EAM (force field) gives the (100) facet of tetragonal Ta7Mo intermetallic [I4/mmm, No. 139] (film thickness 11.5 Å) a surface energy γ of 2.03 J/m^2. r2SCAN predicts that the Zr_Sc defect (10-fold site) in monoclinic Sc2PdZn5 intermetallic [P21/m, No. 11] (1 out of 8) has a lattice parameter a of 3.534 Å, a lattice constant b of 9.045 Å, a cell parameter along the c axis of 8.546 Å, an average distance from the dopant site to its 10 nearest neighbors of 2.856 Å and a volumetric strain based on volume per atom of 0.041 %. SOGGA gives monoclinic SrY2Ag2Al7 intermetallic [C2/m, No. 12] a density of states within about 0.4 eV of the Fermi energy of 0.418 states/eV per atom. LDA gives the (110) surface of CsO [Cmce] (8.0 Å film) a VBM depth below vacuum of 1.75 eV. PBEsol gives the As_N defect (next to 3 Hf and 3 Sc) in rhombohedral Sc5Hf3N8 (scandium hafnium nitride) [R-3m, No. 166] (1 out of 16) a density of states within about 0.4 eV of the Fermi energy of 0.213 states/eV per atom. r2SCAN gives the (110) facet of tetragonal SrAuAs (strontium gold arsenide) [I41md, No. 109] (film thickness 12.4 Å) a VBM depth below vacuum of 3.74 eV. BEEF-vdW predicts that the (010) facet of monoclinic La3In2Ga2 intermetallic [C2/m, No. 12] (film thickness 6.2 Å) has a work function of 3.41 eV. HSE06 gives monoclinic Mg2ZnS3 (magnesium zinc sulfide) [Cc, No. 9] a calculated widest band gap in the vicinity of the Fermi level of 4.069 eV and a calculated gap between the highest occupied and lowest unoccupied levels of 4.069 eV.